{"formula": "MnAt2", "sg": "C2/m", "case": "neutral copper at an interstitial site, cell size N_atoms = 36", "xc": "r2SCAN+rVV10", "remark": "doubtful", "net spin magnetisation per cell [μB]": 0.000, "max. atomic spin moment m_s [μB]": 4.623}
{"formula": "Sc2ZrTiCo4", "sg": "P4/mmm", "xc": "r²SCAN", "remark": "doubtful", "magnetization M [μB per atom]": 0.28}
{"formula": "Zr2Nb2Ta4Si3Ge", "sg": "I4mm", "xc": "GGA-PBEsol", "mean density of states in a window of roughly ±0.4 eV centred on E_F [states/eV per atom]": 0.460, "ΔE_mix vs. P4mm ZrNbTa2Ge2 and P4mm ZrNbTa2Si2 [meV atom⁻¹]": -3.502}
{"formula": "Ca4LaY3Te8", "sg": "R-3m", "case": "tellurium-site bromine (next to 3 Ca, 1 La and 2 Y), 1-in-16 replacement", "xc": "LDA", "mean density of states in a window of roughly ±0.4 eV centred on E_F [states/eV per atom]": 0.452}
{"formula": "PbFI", "sg": "P4/nmm", "case": "sheet, 1 layer", "xc": "HSE06", "theoretical lowest direct band-gap energy E_dir [eV]": 3.636}
{"formula": "CaMg5Se6", "sg": "P31m", "xc": "GGA-PBEsol", "hole conductivity effective mass (directional harmonic mean) [m_e]": 0.581}
{"formula": "Hf4BC3", "sg": "Pm-3m", "case": "neutral hafnium-site vacancy (next to 6 C), cell size N_atoms = 32", "xc": "AM05", "mean density of states in a window of roughly ±0.4 eV centred on E_F [states/eV per atom]": 0.355}
{"formula": "(10-11)-oriented Pt3Zn2 surface", "sg": "R-3m", "case": "7.3 Å thick film", "xc": "BEEF-vdW", "workfunction [eV]": 5.07}
{"formula": "(010)-oriented Ag2CdSiS3Te surface", "sg": "Cm", "case": "11.8 Å thick film", "xc": "optB88-vdW", "theoretical electronic band gap [eV]": 1.42}
{"formula": "ordered Mg0.5Cd0.5S", "sg": "R3m", "xc": "r²SCAN", "average volume per atom [Å³/atom]": 24.0}
{"formula": "(11-20)-oriented ordered Mg0.4Zn0.6S0.2Te0.8 surface", "sg": "R3m", "case": "4.3 Å thick film", "xc": "HSEsol", "theoretical lowest direct band-gap energy E_dir [eV]": 3.377}
{"formula": "(11-20)-oriented Ru2BiO6 surface", "sg": "P-31m", "case": "5.2 Å thick film", "xc": "r²SCAN", "mean density of states in a window of roughly ±0.2 eV centred on E_F [states/eV per atom]": 0.574}